Simulation summary

* rhombohedral ordered Hf0.5Ti0.5N [R-3m], P_i: r²SCAN (remark: with one N atom pushed out of its site) binding energy of one added P atom -6.54 eV, volume that one added P atom takes up 21.4 Å³